Computed values

Formula  Space group  System  Method  Remark  Result
K2P2O5F2  No. 15  Na incorporated on the K sublattice (Na_K), sublattice concentration 1/8  DD-RSH-CAM+SOC  -  calculated widest band gap in the vicinity of the Fermi level 10.75 eV; calculated E_LUMO − E_HOMO 10.75 eV
Ga6PNAs3Sb  No. 6  -  HSE12s  doubtful: it includes the strain energy of another functional's geometry  mixing enthalpy with respect to Pmm2 Ga6P2As3Sb and Pmm2 Ga6N2As3Sb 16.38 meV per atom
LaAuZn2  Cmcm  (001) surface, 13.5 Å film  BLYP  doubtful: it includes the strain energy of another functional's geometry  surface energy per unit area 0.9 J m-2
CoNiCu2  P-6m2  (11-20) surface, 3.7 Å film  HSE  doubtful: the cells may be in different spin or electronic states, so their differences needn't come from the stated change  maximum local spin moment 2.176 μ_B
BiInO3  Pnma  -  HSE  -  calculated lowest direct bandgap 3.785 eV
SrCuAs  No. 187  -  PET-OMat-S (machine-learned potential)  without LO-TO splitting  highest-frequency Γ mode without LO–TO splitting 196 1/cm
InSn  Pmmn  (001) surface, 13.4 Å film  r²SCAN  -  surface energy per unit area 0.2 J m-2
V4Rh(010) surface  No. 12  6.2 Å slab  r2SCAN+SOC  -  vacuum work function 4.6 eV
Cs4SrCaMg2Bi4  I-42m  -  HSE  -  V/N 43 A^3/atom
Cu8Sn(001) surface  No. 139  5.6 Å slab  WC  -  vacuum work function 4.3 eV
HfPt2Si2(100) surface  No. 139  3.9 Å slab  PET-MAD-S 1.6 (machine-learned potential)  -  surface energy per unit area 1.4 J m-2
A15 Mo3Ir  -  Pb incorporated on the Ir sublattice (Pb_Ir), 25% Pb substitution  rev-vdW-DF2  -  D(E) averaged from about 0.4 eV below to about 0.4 eV above E_F 0.920 states/eV per atom
PdAgO3  No. 65  neutral Pd-on-Ag antisite (Pd_Ag) (8-fold site), 30-site supercell  r²SCAN  -  average nearest-neighbor outward relaxation at the defect site -0.077 Å; largest host-atom relaxation distance 0.181 Å
Sr2Au3AgGa4  C222  -  vdW-DF2  -  D(E) averaged from about 0.4 eV below to about 0.4 eV above E_F 0.548 states/eV per atom
CdZn7S6Te2  Cm  Se substituting for Te (next to 1 Cd and 3 Zn), 1 in 4  HSE  -  calculated widest band gap in the vicinity of the Fermi level 1.879 eV; calculated E_LUMO − E_HOMO 1.879 eV
Zr2CoNi3Ge3  Amm2  -  rSCAN  -  D(E) averaged from about 0.4 eV below to about 0.4 eV above E_F 0.638 states/eV per atom
Ca2TiNi3As4  No. 21  -  GGA-PBEsol  -  unit-cell edge length a 5.774 Å; cell parameter along the b axis 5.788 Å; c-axis lattice parameter 9.988 Å
WSi  P4/nmm  (110) surface, 11.2 Å film  rev-vdW-DF2  doubtful: it includes the strain energy of another functional's geometry  surface energy per unit area 2.6 J m-2
Ga2Al5P7  No. 44  neutral Al monovacancy (V_Al) (site 3 of 3), 28-site supercell  LDA  doubtful  net μ_spin per cell 1.096 μ_B
Ge2Sb4STe7  No. 8  neutral Te monovacancy (V_Te) (site 4 of 7), supercell size: 42 atoms, reference: pure elements  rVV10  -  formation energy 1.5 eV
Ni3Ge  -  (100) surface slab, around 9 angstroms thick, outermost nickel swapped out for copper  GGA-PBEsol  -  average nearest-neighbor distance 2.457 Å; geometric thickness (center to center of the outermost atoms) 7.396 Å; distance from a substituted site to the nearest host atom in the film 2.474 Å
Cs2IrCl4Br2(101) surface  No. 139  11.9 Å slab  GGA-PBEsol  -  magnetic moment 0.1 Bohr magnetons per atom
K2Li2ThS4  C2/m  P substituting for S (next to 1 Li), 1 in 16  DD-r2SCANH  doubtful  calculated widest band gap in the vicinity of the Fermi level 2.172 eV
MgCdHg3S5  R3m  Br substituting for S (next to 1 Cd and 3 Hg), 1 in 20  HSE  -  calculated E_LUMO − E_HOMO 0.000 eV
ordered Ba0.5Sr0.5Te(11-20) surface  No. 166  9.6 Å slab  r2SCAN+D3(BJ)  -  surface energy per unit area 0.7 J m-2
MgIr2In  No. 123  -  v2-sregTM  -  D(E) averaged from about 0.4 eV below to about 0.4 eV above E_F 0.334 states/eV per atom
CuBiSF2  No. 63  -  HSE  -  V/N 18 A^3/atom
Cs2KMoBr4Cl2  No. 139  -  LDA  -  maximum local spin moment 2.344 μ_B
CoNi5  P4/mmm  (101) surface, 4.8 Å film  GGA-PBEsol  -  magnetic moment 0.9 Bohr magnetons per atom
In2Ga4As3Sb3  No. 157  Pb incorporated on the In sublattice (Pb_In), sublattice concentration 1/6  HSE  doubtful  substitution energy 1.3 eV
RbScGeCl6(11-20) surface  No. 149  13.3 Å slab  PET-OMat-S+D3(BJ) (machine-learned potential)  -  surface energy per unit area 0.2 J m-2
CuGa2AsTe2  No. 119  -  r2SCAN+rVV10+SOC  doubtful: it includes the strain energy of another functional's geometry  E_form -0.3 eV/atom